First-principles data

Ga2InPdLa (space group Imm2), +4.5% biaxial strain in (100), no Poisson relaxation by DFT-r2SCAN -> density of states within about 0.2 eV of the Fermi energy 0.499 states/eV per atom, E_strain 46.20 meV per atom, average in-plane stress (tensile positive) 6.852 GPa
Pd3Cu5Co (space group Imm2) by TM (remark: doubtful: the cells may be in different spin or electronic states, so their differences needn't come from the stated change) -> density of states within about 0.2 eV of the Fermi energy 0.964 states/eV per atom, spin polarization near EF -65.89 %, maximum atom-resolved spin moment 1.870 μB